DFT results

compound  space group  theory  remark  B0 [GPa]
In₃S₄Se₂Y₃  P1  r2SCAN  doubtful: this method may have relaxed the cell to another structure than the given one  19